| Formula | Symmetry | Case | Functional | Remark | Result |
|---|---|---|---|---|---|
| AlGaSrTe₄ (1 0 0) | P4/nbm | outermost layer 2 Te, subsurface SrGaAl | r²SCAN+rVV10 | - | direction-averaged surface stress (tensile positive) 0.7 N/m |
| SnInF₃ | Cmcm | - | HSE06 | - | calculated bandgap in the monolayer limit 3.74 eV |
| low quartz (silica) | - | fluorine–fluorine complex (Fᵢ–F_O) | HSE06 | F_i can rearrange into a lower defect | E_bind (positive means attraction) for EF at midgap 3.17 eV; E_bind (positive means attraction) for EF at the CBM -0.61 eV |
| LaPdAl4 | Cmcm | (100) surface, ending in LaPdAl4 over LaPdAl4 | r2SCAN | - | direction-averaged surface stress (tensile positive) 2.0 N/m |